Simulation summary

optPBE-vdW run on TiWRu3Co3 (P4mm, #99), neutral missing Ti atom, 32-atom supercell finished: D(E) averaged from about 0.4 eV below to about 0.4 eV above E_F = 1.225 states/eV per atom
DFT-HSE06 run on Al6AsP5 (R3, #146) finished: computed band gap E_g = 2.61 eV